{"compound": "SiGe", "space_group": "R-3m", "method": "PBE", "lattice constant a [Å]": 3.971, "lattice constant c [Å]": 19.42}
{"compound": "Hf2SSe2Te", "space_group": "P3m1", "system": "neutral Te-on-S antisite, under +1.2% of biaxial strain in the (0001) plane (on the ordered crystal's own axes), 24-atom cell", "method": "PBE+D3(BJ)", "mean outward shift of the defect site's first shell of neighbours [Å]": 0.093, "largest shift of a host atom [Å]": 0.107}
{"compound": "diamond cubic Si", "space_group": "Fd-3m", "system": "(110) surface, 3.8 Å film, hydrogen-capped", "method": "PBEsol", "electron affinity [eV]": 3.03}
{"compound": "TiAlO3", "space_group": "R3c", "system": "neutral O vacancy (V_O), 40-atom cell", "method": "PBEsol", "mean outward shift of the defect site's first shell of neighbours [Å]": -0.129, "largest shift of a host atom [Å]": 0.317}
{"compound": "In2GaPAs2", "space_group": "Imm2", "system": "Ti substituting for In (next to 4 As), 1 in 10", "method": "r2SCAN", "remark": "doubtful", "net spin moment of the cell [μB]": 1}
{"compound": "orthorhombic PtSi", "system": "neutral N in an interstitial position (N_i), 32-atom cell, Si-rich", "method": "PET-OMat-S (machine-learned potential)", "formation energy [eV]": 2.30}
{"compound": "Li2La2In11Ga", "space_group": "Fmm2", "method": "PBEsol", "mean distance from Ga to its 12 nearest neighbours [Å]": 3.186}
{"compound": "orthorhombic BaBr2", "space_group": "Pnma", "system": "(001) surface plane, 14.8 Å film", "method": "PBE0@PBE", "electron affinity [eV]": 1.23}
{"compound": "Ni3AgAl4", "space_group": "Cmmm", "method": "PBEsol", "lattice constant a [Å]": 5.988, "lattice constant b [Å]": 11.81, "lattice constant c [Å]": 2.877, "density [g/cm³]": 6.395, "mean distance to the nearest neighbour [Å]": 2.519, "mean distance from Ag to its 14 nearest neighbours [Å]": 2.778}
{"compound": "Sr2HfZrO6", "space_group": "R3m", "method": "PBE", "formation energy [eV per atom]": -3.33}
{"compound": "TaMnSi4", "space_group": "C2/m", "method": "PBEsol", "density of states within about 0.2 eV of the Fermi level [states/eV per atom]": 0.307, "spin polarisation near the Fermi level [%]": 0.19, "largest spin moment on one atom [μB]": 1.010}
{"compound": "Ni2GeSi", "space_group": "P21/m", "system": "(010) surface, 5.1 Å film", "method": "PBE", "mean distance to the nearest neighbour [Å]": 2.282, "distance between the film's outermost nuclei [Å]": 3.438, "shortest distance between two atoms [Å]": 2.253}